Computed values

gaseous Cu(P(CH3)3)(SiH3) | ωB97X-D3(BJ) | dipole moment 9.17 D
gaseous IrF5 | PBE0-D3(BJ) | dipole moment 1.26 D | HOMO energy -9.49 eV | calculated HOMO-LUMO gap 3.00 eV | zero-point energy 29.1 kJ/mol | standard entropy at 298 K 371 J/(mol K)